Simulation summary

Task: estimate the DFT (PBEsol) result for the (10-10) surface of RuCo3 in P-3m1 (4.4 Å film).
Answer: mean density of states in a window of roughly ±0.2 eV centred on EF 1.237 states/eV per atom, near-EF spin polarization -47.55 % and maximum atom-resolved spin moment 1.845 Bohr magnetons

Task: estimate the r²SCAN+D3(BJ)-ATM+SOC result for Y2IrSi in Amm2 (remark: doubtful: it includes the strain energy of another functional's geometry).
Answer: ΔEf -0.95 eV/atom

Task: estimate the HSE06 hybrid DFT result for Fe2Pd4SeS3 in Cm, No. 8.
Answer: calculated bandgap 0.00 eV

Q: What does r2SCAN meta-GGA give for the MgSn4Te5(11-20) surface in R-3m, No. 166 (8.8 Å film)?
A: The electron affinity is 3.80 eV.

Q: What does r2SCAN meta-GGA give for the AgCu9(100) surface in Cmmm, No. 65 (3.6 Å film) (remark: doubtful: the k-mesh, or the interpolation on it, may be too coarse)?
A: The mean density of states in a window of roughly ±0.2 eV centred on EF is 0.374 states/eV per atom.

Q: What does rev-vdW-DF2 give for the VMo4(010) surface in C2/m, No. 12 (6.6 Å film) (remark: doubtful: it includes the strain energy of another functional's geometry)?
A: The surface energy per unit area is 3.31 J/m².

Task: estimate the SCAN result for the Mg6SSe5(010) surface in C2/m, No. 12 (5.7 Å film).
Answer: electron affinity 4.10 eV

Q: What does HLE17 give for Re substituting for Zr (4-fold site) in Zr3GeO8 in I-42m (1 in 12)?
A: The calculated widest gap in the density of states around EF is 1.686 eV and the calculated ε(lowest unoccupied) − ε(highest occupied) is 0.398 eV.